{"compound": "Cu4InGaAl2O8", "space_group": "P2/m", "method": "MACE-MPA-0+D3(BJ) (machine-learned potential)", "formation energy per atom [eV atom⁻¹]": -1.75}
{"compound": "LaScYSbO6", "space_group": "R3", "method": "MS2", "remark": "doubtful: it includes the strain energy of another functional's geometry", "formation energy per atom [eV atom⁻¹]": -2.88}
{"compound": "Sn3Pb3Ge6Si8", "space_group": "Pm", "method": "TPSS", "remark": "doubtful: it includes the strain energy of another functional's geometry", "formation energy per atom [eV atom⁻¹]": 0.26}
{"compound": "CdMg3Se2Te2", "space_group": "Cmm2", "method": "DFT (PBEsol)", "remark": "doubtful: it includes the strain energy of another functional's geometry", "formation energy per atom [eV atom⁻¹]": -0.86}
{"compound": "Si2GeN4", "space_group": "P21/m", "method": "revPBE+D3(BJ)", "formation energy per atom [eV atom⁻¹]": -0.80}
{"compound": "Ti₂Na₂AgKO₆", "space_group": "C2", "method": "DFT-LDA", "remark": "doubtful: it includes the strain energy of another functional's geometry", "formation energy per atom [eV atom⁻¹]": -2.39}
{"compound": "Sn₃MgO₄", "space_group": "I4mm", "system": "two-dimensional structure, 1-layer", "method": "DFT-LDA", "remark": "doubtful: it includes the strain energy of another functional's geometry", "formation energy per atom [eV atom⁻¹]": -1.75}
{"compound": "W₂CsO₆", "space_group": "Fd3̄m", "method": "DFT (PBE)", "formation energy per atom [eV atom⁻¹]": -2.17}
{"compound": "CrMnSe2", "space_group": "P-3m1", "method": "DFT (PBE)", "remark": "not the ground state", "formation energy per atom [eV atom⁻¹]": -0.34}
{"compound": "Sn₂GeSiO₈", "space_group": "Pmmm", "method": "MACE-MPA-0+D3(BJ) (machine-learned potential)", "formation energy per atom [eV atom⁻¹]": -2.07}
{"compound": "InAl₃", "space_group": "Pm3̄m", "method": "DFT (r2SCAN)", "remark": "doubtful: it includes the strain energy of another functional's geometry", "formation energy per atom [eV atom⁻¹]": 0.18}
{"compound": "Be10HfZr", "space_group": "P6/mmm", "method": "DFT (PBE)", "formation energy per atom [eV atom⁻¹]": -0.24}